Crystal	System	Method	Remark	Final-state energy relative to the neutral passivated site and a hole at the Si<sub>0.75</sub>Ge<sub>0.25</sub> valence-band maximum [eV]
Si dangling bond bonded to two Si atoms and one O atom near the SiO<sub>2</sub>/strained Si<sub>0.75</sub>Ge<sub>0.25</sub>(001) interface, Si<sub>0.75</sub>Ge<sub>0.25</sub> at the in-plane lattice constant of Si	0.7 Å into the Si0.75Ge0.25 from interface 2, total charge +1, reaction: Si-H → H in one of that atom's back bonds	HISS	one path at one site in one model; the end is hardly a minimum; the same calculation in HSE06 missed its lab check	1.91